{"formula": "trigonal LiMgPd2Al2", "sg": "P-3m1, #164", "xc": "r²SCAN", "Pd–Al nearest-neighbor distance [Å]": 2.58, "Li–Mg nearest-neighbor distance [Å]": 2.65}